Computed values

a free-standing (0001) film of 6 cation layers cut from wurtzite (P63mc) AlN, bare
functional: r²SCAN+rVV10
remark: not checked against measurements; includes the effect of the field from its faces' net charge; it may have no barrier to the lower form; only metastable
half the slab's total excess 2D stress along the 3.10 Å lattice vector (tensile positive): -3.91 N/m
half the slab's total excess 2D stress perpendicular to the 3.10 Å lattice vector (tensile positive): -3.92 N/m
absolute excess shear stress per surface along the 3.10 Å lattice vector: 0.00 N/m